compound, symmetry, theory, result
MgY, P4/nmm, r2SCAN meta-GGA, resistivity times mean free path along worst axis 28.1 ×10⁻¹⁶ Ω m²
SnTiZr, I4/mmm, r2SCAN meta-GGA, resistivity times mean free path along worst axis 61.1 ×10⁻¹⁶ Ω m²
BiInSn₂Te₄, I4̄m2, r2SCAN+rVV10, resistivity times mean free path along worst axis 57.1 ×10⁻¹⁶ Ω m²
Fe₂MnRh, I4̄m2, r2SCAN meta-GGA, resistivity times mean free path along worst axis 11.8 ×10⁻¹⁶ Ω m²; spin polarisation of current 22 %
MgRh2Ge2, I4/mmm, r2SCAN meta-GGA, resistivity times mean free path along worst axis 17.7 ×10⁻¹⁶ Ω m²
Al₃Co₂Sr, Cmcm, r2SCAN meta-GGA, resistivity times mean free path along worst axis 46.6 ×10⁻¹⁶ Ω m²
AuFeZn₆, P4/mmm, r2SCAN meta-GGA, resistivity times mean free path along worst axis 24.1 ×10⁻¹⁶ Ω m²
ordered ZrAsSe₀.₅S₀.₅, Imm2, r2SCAN meta-GGA, resistivity times mean free path along worst axis 234 ×10⁻¹⁶ Ω m²
La₂NVZn, P4/mmm, r2SCAN meta-GGA, resistivity times mean free path along worst axis 26.5 ×10⁻¹⁶ Ω m²
CoNiRuW, Pmmm, r2SCAN meta-GGA, resistivity times mean free path along worst axis 16.7 ×10⁻¹⁶ Ω m²
ZrTi2Sb3, Pmc21, r2SCAN meta-GGA, resistivity times mean free path along worst axis 120 ×10⁻¹⁶ Ω m²; spin polarisation of current -11 %
As₄ScSr₂Zr, P2/m, r2SCAN+rVV10, resistivity times mean free path along worst axis 52.6 ×10⁻¹⁶ Ω m²